Simulation summary

O2 Se1 Sr2 Te1 Zn2 [P3m1, No. 156] by r2SCAN → one-dimensional r.m.s. amplitude of vibration of strontium atoms at 298 K 0.099 Å, one-dimensional r.m.s. amplitude of vibration of zinc atoms at 298 K 0.108 Å, one-dimensional r.m.s. amplitude of vibration of oxygen atoms at 298 K 0.101 Å, one-dimensional r.m.s. amplitude of vibration of tellurium atoms at 298 K 0.099 Å, one-dimensional r.m.s. amplitude of vibration of selenium atoms at 298 K 0.095 Å
Be1 Cd1 S2 [I-42d, No. 122] by r2SCAN → one-dimensional r.m.s. amplitude of vibration of cadmium atoms at 298 K 0.108 Å, one-dimensional r.m.s. amplitude of vibration of beryllium atoms at 298 K 0.096 Å, one-dimensional r.m.s. amplitude of vibration of sulfur atoms at 298 K 0.088 Å
As2 O8 Pd3 [P-1, No. 2] by r2SCAN → one-dimensional r.m.s. amplitude of vibration of palladium atoms at 298 K 0.091 Å, one-dimensional r.m.s. amplitude of vibration of arsenic atoms at 298 K 0.089 Å, one-dimensional r.m.s. amplitude of vibration of oxygen atoms at 298 K 0.113 Å
La1 Li1 O2 [P21/c, No. 14] by r2SCAN → one-dimensional r.m.s. amplitude of vibration of lithium atoms at 298 K 0.120 Å, one-dimensional r.m.s. amplitude of vibration of lanthanum atoms at 298 K 0.070 Å, one-dimensional r.m.s. amplitude of vibration of oxygen atoms at 298 K 0.086 Å
F1 Gd1 Mo1 O4 [P21/c, No. 14] by r2SCAN → one-dimensional r.m.s. amplitude of vibration of gadolinium atoms at 298 K 0.078 Å, one-dimensional r.m.s. amplitude of vibration of molybdenum atoms at 298 K 0.080 Å, one-dimensional r.m.s. amplitude of vibration of oxygen atoms at 298 K 0.108 Å, one-dimensional r.m.s. amplitude of vibration of fluorine atoms at 298 K 0.116 Å
Fe5 Ni4 [I4/mmm, No. 139] by r2SCAN → one-dimensional r.m.s. amplitude of vibration of iron atoms at 298 K 0.071 Å, one-dimensional r.m.s. amplitude of vibration of nickel atoms at 298 K 0.074 Å
Ag1 Ba1 Bi1 Ca1 [F-43m, No. 216] by r²SCAN+rVV10 → one-dimensional r.m.s. amplitude of vibration of barium atoms at 298 K 0.124 Å, one-dimensional r.m.s. amplitude of vibration of calcium atoms at 298 K 0.136 Å, one-dimensional r.m.s. amplitude of vibration of silver atoms at 298 K 0.186 Å, one-dimensional r.m.s. amplitude of vibration of bismuth atoms at 298 K 0.121 Å
lithium antimony hexafluoride (LiSbF6) [R-3, No. 148] by r2SCAN → one-dimensional r.m.s. amplitude of vibration of lithium atoms at 298 K 0.137 Å, one-dimensional r.m.s. amplitude of vibration of antimony atoms at 298 K 0.098 Å, one-dimensional r.m.s. amplitude of vibration of fluorine atoms at 298 K 0.134 Å